DFT results

Calculations on a freestanding (-111)-oriented monoclinic HfO2 (P21/c) thin film with a thickness of 8 cation layers (lateral cell dimensions optimized, as-cut areas used, no adsorbates) with r2SCAN+rVV10 (remark: not checked against measurements) yield a surface energy per unit area (mean of both faces) of 1.48 J/m^2, a relative energy with the bulk monoclinic (P21/c) phase set to zero of 252.1 meV per cation and an absolute value of the vacuum-level discontinuity across the film of 0.00 eV.

Calculations on a freestanding (-111)-oriented monoclinic ZrO2 (P21/c) thin film with a thickness of 5 cation layers (adsorbate density 1 HCl/44 Å² on each face) with r2SCAN+rVV10 (remark: not checked against measurements) yield a surface energy per unit area (mean of both faces, relative to the crystal and free HCl at 0 K) of 0.58 J/m^2, an E_rel w.r.t. monoclinic P21/c bulk and HCl(g) at 0 K of 161.8 meV per cation and a ΔE per adsorbed HCl with respect to the clean film (negative when adsorption is favored) of -2.156 eV.